Calculated properties

When the (EtCp)Rh(COD)/H2O thermal ALD process for Rh on Rh(111) (doses: 10 Pa for 2 s then 100 Pa for 10 s, with 5 s purges, cod: 1,5-cyclooctadiene) is calculated with a mean-field microkinetic model on rev-vdW-DF2 (worse than guessing on published processes) (remark: this model missed its lab check; the model has no sink for the precursor's carbon, so any that stays limits growth; no growth of Rh, with solid C favoured; that may be false, as this functional puts deposition too far uphill), the net per-cycle Rh growth at 300 °C is 0.0054 atoms/nm².